At the DFT-r2SCAN level, trigonal MgPdTeO₆ (P-31c) (at 300 kelvin) shows a cubic-to-harmonic force ratio in percent at classical thermal displacements of 12, a percentage of the inverse lifetime of heat-carrying phonons due to four-phonon collisions of 4 and a 100 × κ_C/(κ_P + κ_C) of 2.